{"compound": "AlCl3 adsorbed on the bare (110) facet of W", "system": "coverage 0.88 × 10¹⁴ cm⁻², molecular state", "method": "rev-vdW-DF2", "remark": "at best metastable, as a reacted form is lower in r2SCAN+rVV10", "shortest Al(adsorbate)-W(surface) bond length [Å]": 2.69}